{"formula": "In5As3Se3", "sg": "Pmm2", "xc": "evGW0 from r²SCAN", "smallest direct gap from eigenvalue self-consistent GW0 [eV]": 1.14}